DFT results

MgZnO2 in P-6m2, -2.25% biaxial strain in the (10-10) plane
functional: rigid-ion Morse (force field)
volume: 10.8 A^3/atom

rhombohedral Cr2AlNbS6 (chromium aluminum niobium sulfide) in R3
functional: DFT-PBEsol
volume: 17.0 A^3/atom

monoclinic MgZn3Cd2O6 (magnesium zinc cadmium oxide) in Cm, +2% biaxial strain in the (100) plane
functional: PW91
volume: 13.9 A^3/atom

tetragonal Ba2GaTaO6 (barium gallium tantalum oxide) in P4/mmm, +2.4% biaxial strain in the (100) plane
functional: DFT-PBE
volume: 14.3 A^3/atom